Simulation summary

| compound | case | method | remark | result |
|---|---|---|---|---|
| bare m-HfO2(-111) surface | O atom (in C11H10Co2O5; bonded to C, and to Hf of the surface; one of 2 alike) of the adsorbed product of the step CCTBA → CO* + C11H10Co2O5* (CCTBA dissociates at its Co-C bond), coverage = 0.76/nm2 | PBEsol ΔSCF on r2SCAN+rVV10 geometries | not checked against measurements; the product may have lower forms; less sure, as electrons probably drifted into a level that the hole pulls down | core-level O 1s binding-energy shift (relative to O bonded to C in gaseous CCTBA) -0.54 eV |
| clean (111)A surface of GaAs with 2×2 reconstruction | reaction Ga(C2H5)3(g) → Ga(C2H5)2* + C2H5* (dissociative adsorption; Ga(C2H5)2 goes to the As atom and C2H5 to the Ga atom) at two bonded surface atoms (bare Ga and bare As), A = 1.66 nm² per surface cell | RPBE//r2SCAN+rVV10 | not checked against measurements | binding energy before reaction (negative if bound) 0.44 eV; reaction energy with the separated reactants as the zero of energy, to the product 0.08 eV |